Calculated properties

CCSD(T)//PBE0-D3(BJ) predicts that the gas-phase reaction Bi(OiPr)3 → BiH(OiPr)2 + Me2CO (remark: not checked against measurements) has a reaction enthalpy ΔHr at T = 298 K of 99.8 kJ mol⁻¹.